monoclinic Cs₂Cu₂CrTe₄ (space group C2/m) was studied in DFT (r2SCAN), where its density equals 5.771 g/cm³, its mean distance to the nearest neighbour equals 2.907 Å, its lattice constant a equals 15.81 Å, its lattice constant b equals 4.148 Å, its lattice constant c equals 8.833 Å and its β of the conventional cell equals 108.4 °.

Within r²SCAN+D3(BJ), C6H14P4O4Te2 (space group P-1) is found to have a density of 2.164 g/cm³, a mean distance to the nearest neighbour of 1.357 Å, a lattice constant a of 5.921 Å, a lattice constant b of 7.592 Å, a lattice constant c of 10.07 Å and a mean distance from the P site to its 2 nearest neighbours of 1.414 Å.

trigonal SrMgCu₂As₂ (space group P-3m1) was studied in DFT (r2SCAN), where its density equals 5.636 g/cm³, its mean distance to the nearest neighbour equals 2.614 Å, its lattice constant a equals 4.170 Å, its lattice constant c equals 7.607 Å and its mean distance from the Mg site to its 12 nearest neighbours equals 2.870 Å.

monoclinic Hf₂SnO (space group Cc) was studied in DFT (r2SCAN), where its density equals 11.22 g/cm³, its mean distance to the nearest neighbour equals 2.337 Å, its lattice constant a equals 9.626 Å, its lattice constant b equals 5.722 Å, its lattice constant c equals 7.148 Å and its β of the conventional cell equals 132.3 °.

Within DFT (r2SCAN), rhombohedral In₄Al₃NP₆ (space group R3m) is found to have a density of 4.010 g/cm³, a mean distance to the nearest neighbour of 2.364 Å, a lattice constant a of 3.951 Å, a lattice constant c of 68.02 Å and a mean distance from the P site to its 4 nearest neighbours of 2.446 Å.

tetragonal Mg₃LiAg₂ (space group P4/mmm) was studied in DFT (r2SCAN), where its density equals 4.450 g/cm³, its mean distance to the nearest neighbour equals 2.865 Å, its lattice constant a equals 3.366 Å, its lattice constant c equals 9.733 Å and its mean distance from the Li site to its 8 nearest neighbours equals 2.923 Å.

hexagonal FeCoSi (space group P6₃/mmc) was studied in DFT-PBEsol, where its density equals 7.434 g/cm³, its mean distance to the nearest neighbour equals 2.309 Å, its lattice constant a equals 3.902 Å, its lattice constant c equals 4.840 Å and its mean distance from the Co site to its 11 nearest neighbours equals 2.449 Å.

tetragonal Au₂AlGaSe₄ (space group I-4) was studied in hybrid DFT (HSE06), where its density equals 6.860 g/cm³, its mean distance to the nearest neighbour equals 2.462 Å, its lattice constant a equals 5.902 Å, its lattice constant c equals 11.21 Å and its mean distance from the Au site to its 4 nearest neighbours equals 2.615 Å.

hexagonal Zr₆GeP₂ (space group P-62m) was studied in DFT (r2SCAN), where its density equals 6.535 g/cm³, its mean distance to the nearest neighbour equals 2.762 Å, its lattice constant a equals 7.216 Å, its lattice constant c equals 3.842 Å and its mean distance from the Ge site to its 9 nearest neighbours equals 2.777 Å.

cubic Sr₂AgSb (space group Fm-3m) was studied in DFT (r2SCAN), where its density equals 5.366 g/cm³, its mean distance to the nearest neighbour equals 3.439 Å, its lattice constant a equals 7.943 Å and its mean distance from the Ag site to its 8 nearest neighbours equals 3.439 Å.

rhombohedral Al₂SnI₆ (space group R3) was studied in HSE06+D3, where its density equals 3.980 g/cm³, its mean distance to the nearest neighbour equals 2.644 Å, its lattice constant a equals 7.457 Å, its lattice constant c equals 24.28 Å and its mean distance from the Al site to its 4 nearest neighbours equals 2.570 Å.

Within DFT (r2SCAN), orthorhombic Zn₂SSe (space group Pmmn) is found to have a density of 5.736 g/cm³, a mean distance to the nearest neighbour of 2.542 Å, a lattice constant a of 3.653 Å, a lattice constant b of 5.210 Å, a lattice constant c of 7.357 Å and a mean distance from the Zn site to its 6 nearest neighbours of 2.597 Å.

NaBCl4 (space group Cmcm) was studied in DFT (r2SCAN), where its density equals 2.051 g/cm³, its mean distance to the nearest neighbour equals 2.032 Å, its lattice constant a equals 8.751 Å, its lattice constant b equals 7.278 Å, its lattice constant c equals 8.931 Å and its mean distance from the Cl site to its first shell of neighbours equals 1.857 Å.

Within DFT-PBEsol, tetragonal NiAg₈ (space group I4/mmm) is found to have a density of 10.69 g/cm³, a mean distance to the nearest neighbour of 2.770 Å, a lattice constant a of 8.472 Å, a lattice constant c of 3.990 Å and a mean distance from the Ag site to its 12 nearest neighbours of 2.828 Å.

trigonal In₅AlP₄Bi₂ (space group P3m1) was studied in DFT (r2SCAN), where its density equals 5.533 g/cm³, its mean distance to the nearest neighbour equals 2.591 Å, its lattice constant a equals 4.298 Å, its lattice constant c equals 21.44 Å and its mean distance from the Bi site to its 4 nearest neighbours equals 2.826 Å.

Experimentally, CeFeO3 (perovskite, Pnma) has a density of 6.827 g/cm³ (from unit-cell volume). rhombohedral CeFeO₃ (space group R-3c) was studied in DFT-PBEsol (remark: doubtful), where its density equals 7.423 g/cm³, its mean distance to the nearest neighbour equals 2.018 Å, its lattice constant a equals 5.470 Å, its lattice constant c equals 12.64 Å and its mean distance from the Ce site to its 9 nearest neighbours equals 2.543 Å.